With DFT (r2SCAN), we obtain for hexagonal Sc$_{2}$Zr$_{4}$GaC$_{4}$Br (No. 194) a mean atomic volume of 15.7 A^3/atom.
Calculations on SrZrSiO5 (C2/c) (no spin) with DFT (r2SCAN) yield a mean atomic volume of 13.5 A^3/atom.
With DFT (r2SCAN), we obtain for hexagonal Zr$_{4}$SnC$_{3}$ (No. 194) a mean atomic volume of 15.6 A^3/atom.
With r²SCAN+U+rVV10, we obtain for orthorhombic VSbO$_{5}$ (No. 19) a mean atomic volume of 15.0 A^3/atom.
With r²SCAN+rVV10, we obtain for monoclinic IrSiTe (No. 14) a mean atomic volume of 19.3 A^3/atom.
With r²SCAN+rVV10, we obtain for monoclinic Na(NH$_{3}$)I (No. 11) a mean atomic volume of 16.9 A^3/atom.
With r²SCAN+rVV10, we obtain for rhombohedral LiNiCuZnSb$_{2}$ (No. 160) a mean atomic volume of 17.3 A^3/atom.
Calculations on monoclinic Co$_{3}$Rh (No. 12) (non-spin-polarized) with DFT (r2SCAN) yield a mean atomic volume of 11.0 A^3/atom.
With DFT (r2SCAN), we obtain for tetragonal CdGa$_{2}$SiP$_{4}$ (No. 121) a mean atomic volume of 20.8 A^3/atom.
Calculations on tetragonal Cu$_{2}$W$_{4}$O$_{11}$Te$_{2}$ (No. 139) with DFT (r2SCAN) yield a mean atomic volume of 16.0 A^3/atom.
Calculations on orthorhombic Si$_{3}$C$_{3}$H$_{4}$ (No. 44) with DFT (r2SCAN) yield a mean atomic volume of 10.9 A^3/atom.
With DFT (r2SCAN), we obtain for hexagonal InRe$_{3}$N$_{6}$ (No. 193) a mean atomic volume of 11.8 A^3/atom.